Within CHGNet 0.3.0 (machine-learned potential), a (100)-oriented ordered In0.6Ga0.4As surface (I-4m2, No. 119) (4.3 Å thick film) is found to have a surface energy of 0.19 J/m².
a (001)-oriented GaMn surface (P2_13, No. 198) (7.1 Å thick film) was studied in GGA-PBEsol, where its surface energy equals 1.57 J/m².
Within PET-MAD-S 1.6 (machine-learned potential), a (100)-oriented Sn2Pb2Pd surface (P2/c, No. 13) (12.0 Å thick film) is found to have a surface energy of 0.31 J/m².
The (100) surface of InGaAs2 (Pmn21) (8.3 Å film) was studied in PW91 (remark: doubtful: it includes the strain energy of another functional's geometry), where its surface energy equals 0.47 J/m².
Within SevenNet-l3i5 (machine-learned potential), a (100)-oriented orthorhombic Ni3Ta surface (6.4 Å thick film) is found to have a surface energy of 1.65 J/m².
Within GGA-PBEsol, a (100) slab of titanium monosilicide (TiSi) (Cmmm, No. 65) (3.6 Å thick film) is found to have a surface energy of 1.80 J/m².
Within r²SCAN+SOC, a (10-10)-oriented Ti2HfN3 surface (P-3m1, No. 164) (7.9 Å thick film) (remark: doubtful: it includes the strain energy of another functional's geometry) is found to have a surface energy of 2.72 J/m².
Within PET-OMat-S (machine-learned potential), a (001)-oriented Pb3Se2Te surface (Immm, No. 71) (6.6 Å thick film) is found to have a surface energy of 0.54 J/m².
Within r²SCAN, a (11-20)-oriented NiCo2Si6 surface (P-3m1, No. 164) (5.7 Å thick film) is found to have a surface energy of 1.85 J/m².
a (110)-oriented rocksalt lead selenide surface (6.5 Å thick film) was studied in GGA-PBE, where its surface energy equals 0.51 J/m².
Within r²SCAN, the (11-20) surface of In2NAs (R3m) (7.7 Å film) (remark: doubtful: it includes the strain energy of another functional's geometry) is found to have a surface energy of 0.37 J/m².
Within r²SCAN, a (110)-oriented Pd5Ti3 surface (P4/mmm, No. 123) (9.3 Å thick film) (remark: doubtful: it includes the strain energy of another functional's geometry) is found to have a surface energy of 1.66 J/m².
Within GGA-PBEsol, a (001)-oriented orthorhombic calcium fluoride surface (10.4 Å thick film) is found to have a surface energy of 0.53 J/m². In the lab, CaF2 (Fm-3m) shows a surface energy of 0.45 J/m² (experimental).
a (11-20)-oriented AlGaInAs3 surface (P3m1, No. 156) (6.2 Å thick film) was studied in GGA-PBE, where its surface energy equals 0.57 J/m².
Within GGA-PBE, a (100)-oriented ordered Zr0.5Ti0.5GeSi surface (C2, No. 5) (4.4 Å thick film) is found to have a surface energy of 1.26 J/m².
a (010)-oriented FeMnB2 surface (Pmc2_1, No. 26) (4.0 Å thick film) was studied in GGA-PBEsol, where its surface energy equals 3.45 J/m².
Within Stillinger-Weber (force field), the (110) surface of zinc-blende CdSe (F-43m) (10.8 Å film) is found to have a surface energy of 0.78 J/m².
Within GGA-PBEsol, a (001)-oriented pyrite-type silicon diphosphide surface (Pa-3, No. 205) (11.4 Å thick film) is found to have a surface energy of 0.73 J/m².
a (100)-oriented VTiSi2 surface (Immm, No. 71) (6.8 Å thick film) was studied in PET-OMat-S (machine-learned potential), where its surface energy equals 1.71 J/m².
Within GGA-PBEsol, the (010) surface of TiTaCoAl3 (Amm2) (5.5 Å film) is found to have a surface energy of 2.27 J/m².
a (100)-oriented monoclinic aluminum niobate surface (5.8 Å thick film) was studied in GGA-PBE (remark: doubtful: it includes the strain energy of another functional's geometry), where its surface energy equals 0.59 J/m².
a (0001)-oriented hcp copper surface (10.3 Å thick film) was studied in GGA-PBEsol, where its surface energy equals 1.67 J/m². When Cu (Fm-3m) is measured, the mean surface energy is 1.72 J/m² (polycrystal).
The (010) surface of Sr3P4 (Fdd2) (12.9 Å film) was studied in GGA-PBEsol, where its surface energy equals 0.60 J/m².
Within r²SCAN, a (0001)-oriented dhcp aluminum surface (7.1 Å thick film) is found to have a surface energy of 0.89 J/m². Measurements on Al (fcc, Fm-3m) find a mean surface energy of 1.085 J/m² (polycrystal).
Within GGA-PBEsol, a (100)-oriented rutile titanium dioxide surface (4.6 Å thick film) is found to have a surface energy of 0.77 J/m². When TiO2 (rutile, P42/mnm) is measured, the mean surface energy is 2.2 J/m² (anhydrous surface).
The (110) surface of BaSrPt2Sb6 (Amm2) (8.0 Å film) was studied in GGA-PBE, where its surface energy equals 0.30 J/m².
The (001) surface of W (Pm-3n) (5.7 Å film) was studied in PET-MAD-S 1.6 (machine-learned potential), where its surface energy equals 3.79 J/m². In experiments on W (Im-3m), the mean surface energy is 2.9 J/m².
Within rigid-ion Morse (force field), a (100) slab of tin dioxide (SnO2) (P4_2/nmc, No. 137) (14.4 Å thick film) is found to have a surface energy of 1.80 J/m².
a (111)-oriented fluorite-type platinum dialuminide surface (13.6 Å thick film) was studied in r²SCAN (remark: doubtful: it includes the strain energy of another functional's geometry), where its surface energy equals 1.29 J/m².
A (110) slab of lithium aluminum hydride (LiAlH4) (P-43m, No. 215) (5.7 Å thick film) was studied in PET-MAD-S 1.6 (machine-learned potential), where its surface energy equals 0.15 J/m².
Within PET-MAD-S 1.6 (machine-learned potential), a (001) slab of rhodium (Rh) (9.5 Å thick film) is found to have a surface energy of 2.61 J/m².
The (010) surface of PtPd3Ni2Si3 (Amm2) (21.1 Å film) was studied in PET-OMat-S (machine-learned potential), where its surface energy equals 1.75 J/m².